Calculations on In3GaTe2Se2 (F222) (-1% uniaxial strain along [001]) with HSE06 yield a calculated VBM–CBM gap of 0.46 eV. With r2SCAN0, we obtain for Li3InAs2Mo2O14 (P-1) a calculated VBM–CBM gap of 5.42 eV. Calculations on TaNb3C4 (Imm2) with revPBE yield a calculated VBM–CBM gap of 0.00 eV. As measured, CdS (sphalerite, F-43m) has a band gap of 2.42 eV (298 K). With PBE0@PBE, we obtain for cadmium sulphide (CdS) (P63mc) a calculated VBM–CBM gap of 2.83 eV. Calculations on SnWO5 (I4mm) (at 1.5 GPa) with rSCAN yield a calculated VBM–CBM gap of 2.55 eV. Calculations on MnFePtNi (Pmmm) (+2% biaxial strain in the (100) plane) with r²SCAN (remark: not the ground state) yield a calculated VBM–CBM gap of 0.00 eV. With LDA, we obtain for B2NP (P3m1) (-0.5% uniaxial strain along [1-100]) (remark: doubtful: the gap is so narrow that the bands may be crossed or inverted) a calculated VBM–CBM gap of 0.07 eV. Calculations on Y2HfGeO7 (Cm) (+0.8% uniaxial strain along [010]) with PBEsol yield a calculated VBM–CBM gap of 4.28 eV. Calculations on WMoN2 (Pmm2) with revTPSS yield a calculated VBM–CBM gap of 0.00 eV. Calculations on ZrV (Cmmm) with vdW-DF-cx (remark: not the ground state) yield a calculated VBM–CBM gap of 0.00 eV. In experiments on unstrained Pd (phase not stated), the band gap is 0 eV (a metal, no gap). With PBE, we obtain for hexagonal close-packed palladium (-2% biaxial strain in the (10-10) plane) a calculated VBM–CBM gap of 0.00 eV. Calculations on titanium orthosilicate (TiSiO4) (Cmmm) (on the lattice of GeSiO4) with GW (G0W0 from PBE) yield a calculated VBM–CBM gap of 2.89 eV.